At the rev-vdW-DF2//r2SCAN+rVV10 level, the reaction O-H* + HfCp2Me2 → O-Hf(C5H5)2Me* + CH4 (HfCp2Me2 = bis(cyclopentadienyl)dimethylhafnium) at a full inhibitor layer of acetylacetone (enol) (bound by Hacac + OH* → C5H7O2* + H2O; 3.3 per nm²), less one molecule per cell, on a-HfO2 (6.7 OH/nm²) (1.19 nm² supercell) (remark: not checked against measurements; one patch of a glass that a learned potential made; the separated products may be too high) shows a reaction energy between isolated reactants and isolated products of 0.12 eV.

At the PBEsol (partly with r2SCAN force constants) level, wurtzite BeO (space group P63mc, #186) shows a phonon cutoff frequency of 31.7 THz, a speed of sound of the slow TA branch averaged over all directions of 6.89 km s⁻¹, a direction-averaged vFT of 7.30 km s⁻¹ and an orientation-averaged P-wave velocity VP of 12.0 km s⁻¹.

At the PBE0-D3(BJ) level, gaseous SeH(OiPr) shows an interatomic distance between the central selenium atom and the hydrogen atom of the ligand of 1.477 angstrom, an interatomic distance between the central selenium atom and the oxygen atom of the ligand of 1.790 angstrom, an IAO atomic charge at the Se centre of 0.27 e and a Bader charge of the central Se atom of 0.58 e.

At the transition-state theory on HSE06-D3(BJ)//r2SCAN+rVV10 level, the reaction C6H6N* + H2O → aniline + OH* at a full inhibitor layer of aniline (bound by aniline + OH* → C6H6N* + H2O; 2.3 per nm²) on hydroxylated (-111) surface of monoclinic ZrO2, with 4.5 bridging OH groups per nm² (10 Pa gas pressure, 1.33 nm² cell) (remark: r2SCAN+rVV10 missed its lab check on layers' densities and losses) shows a log10 of the net turnover frequency in s⁻¹ at 150 °C, neglecting competing reactions of -2.0, a log10 of the net turnover frequency in s⁻¹ at 250 °C, neglecting competing reactions of 1.8, a log10 of the net turnover frequency in s⁻¹ at 350 °C, neglecting competing reactions of 3.1 and a log10 of the net turnover frequency in s⁻¹ at 450 °C, neglecting competing reactions of 3.4.

According to LAK with a full core hole on r2SCAN geometries, an O atom (neighbours In at 2.10 Å (which has 4 O), Zn at 2.14 Å (5 O), In at 2.16 Å (5 O), Zn at 2.24 Å (5 O)) in amorphous In-Ga-Zn oxide (In:Ga:Zn = 5:1:6) (defect-free, quenched sample 2, 1 eV broadening, energy scale calibrated to ZnO's measured peak) (remark: such values missed their lab check; a learned potential made the glass) has an onset energy of the oxygen K-edge NEXAFS spectrum at the 0.25 Mb level of 531.21 eV, a centroid energy of the O K-edge absorption spectrum between 528 and 548 eV of 537.93 eV, an O K-edge XANES peak energy (peak 1 of 2) of 533.6 eV and an O K-edge absorption peak energy (2nd of 2 peaks) of 537.6 eV.

At the ωB97M-V//ωB97X-D3(BJ) level, the gas-phase dissociative ionization e⁻ + RhCp2 → RhCp + Cp⁺ + 2 e⁻ (remark: not checked against measurements) shows a thermodynamic threshold energy at 0 K of 12.00 eV.

At the LC-ωPBE-D3(BJ)/SMD//B3LYP-D4 level, the aqueous cleavage of the Sn-N bond of Sn(OH)3-NHSn(OH)3 (a cluster model of the oxidised surface of a nitride of Sn) by HCl (3 further explicit waters, etchant at 1 mol/L, its parts already together, a path on which the metal first binds the new group) (remark: this method missed its lab check; the change with temperature is unreliable; the metal has fewer neighbors than in many solids, so may react far more easily than its film; the metal may hold too few waters; ωB97M-V's barriers on metals are below measured ones; forms with a further bridge, which can be much lower, were left out) shows a log10 of the Eyring rate constant per bond (s⁻¹) at 80 °C and 1 M preassociated etchant of 4.9.

According to transition-state theory on ωB97M(2)//ωB97M-V with Lindemann falloff, the gas-phase reaction Ni(EtCp)2 → NiH(EtCp) + cyclo[C(CHCH3)CHCHCHCH] (remark: the same calculation in ωB97M-V missed its lab check on main-group rates; the saddle lies below the separated products; a bond opens before this saddle, over an unknown barrier) has an upper bound on the rate constant as log10(k/s⁻¹), 300 °C, 100 Pa N2 of -7.9.

At the HSE06 on r2SCAN geometries level, an O atom (bonded to 1 Ga and 2 Zn; 3.65 Å from the defect) at an O vacancy (charge +2; the missing O was bonded to 1 In and 3 Zn; nearest metals In at 1.6 Å, Zn at 2.5 Å, Zn at 2.5 Å, Zn at 2.7 Å and Ga at 3.0 Å) in amorphous In-Ga-Zn oxide (In:Ga:Zn = 1:1:4) (remark: such values missed their lab check; a learned potential made the glass) shows a nuclear quadrupole coupling constant C_Q of ¹⁷O of -4.73 MHz.

According to DFT-r2SCAN, an In atom (bonded to 6 O; 3.54 Å from the defect) at an O vacancy holding one H (charge -1; as H on metal; the missing O was bonded to 4 In; nearest metals In at 2.2 Å, In at 2.2 Å, In at 2.2 Å, In at 2.3 Å and In at 3.6 Å) in amorphous In-Ga-Zn oxide (In:Ga:Zn = 10:1:1) (remark: such values missed their lab check, which had only other elements; a learned potential made the glass; it may ionize in a larger cell; metals trap two of the electrons, and in HSE06 such forms are almost never as stable as charge +1) has a ¹¹⁵In quadrupole coupling C_Q (eQV_zz/h) of -226 MHz and a quadrupolar asymmetry parameter ηQ of 0.45.

According to DFT-r2SCAN, a C-on-Si antisite defect complexed with an O substitutional on C in 4H-SiC (polytype 4H, defect charge 0, positions: Si (4-fold C coordination, 1.88-1.89 Å) and C (4-fold Si coordination, 1.88-1.90 Å)) has a net atomic charge from Bader analysis for one C atom 4.3 Å from the center of the defect of -2.76 e.

According to r2SCAN+rVV10//rev-vdW-DF2, SiF2(ads) → SiF(ads) + F(ads) on Si-terminated TaSi2(10-12) (remark: the same calculation in rev-vdW-DF2 missed its lab check; the surface itself rearranges) has a transition-state energy relative to the adsorbed reactant of 0.50 eV and a transition-state energy referenced to the vapour-phase reactant of -1.61 eV.

At the DFT-r2SCAN level, an In atom (bonded to 5 O at 2.08 to 2.23 Å) in low-density amorphous structure of InGaZnO4 at 5.24 grams per cubic centimetre (pristine structure from quench run 5) (remark: such values missed their lab check, which had only other elements; a learned potential made the glass) shows a ¹¹⁵In quadrupole coupling C_Q (eQV_zz/h) of 158 MHz and a quadrupolar asymmetry parameter ηQ of 0.41.

According to rev-vdW-DF2, CF3C(O)CC(O)CF(O)O on Cu(111) has a Bader net charge Q_ads of -2.16 e, a ΔΦ (after minus before adsorption) at one adsorbate per 1.41 nm² of 1.01 eV and a highest-frequency harmonic mode of the adsorbate of 1681 cm^-1.

At the PBE0-D3(BJ)//ωB97X-D3(BJ) level, gaseous CHI (name: iodomethylene) (remark: a ground state's spin is unsure) shows a vertical ionization potential of 8.95 eV and a first adiabatic ionization energy of 8.47 eV.

According to transition-state theory on rev-vdW-DF2//r2SCAN+rVV10, the reaction Mo(CO)6 → Mo(CO)5* + CO* at a full inhibitor layer of trimethoxy(propyl)silane (bound by Si(nPr)(OMe)3 → SiC5H13O2* + CH2O* + ½ H2; 2.0 per nm²), less one molecule per cell, on bare W(110) surface (10 Pa gas pressure, 1.48 nm² cell) (remark: not checked against measurements; from a constrained structure, not a true saddle; the reference layer relaxed to a lower form; with estimated vibrations) has a log kb (base 10, backward reaction, s⁻¹) at 250 °C of 9.0 and a log10 of the reaction probability per surface collision at 250 °C of 0.0.